DFT results

crystal & symmetry & method & formation enthalpy [eV per atom] \\
\hline
rhombohedral Zn3CdSTe3 & No. 160 & r2SCAN & -0.61 \\
tetragonal Mg5La2Sc & No. 139 & PBEsol & -0.04 \\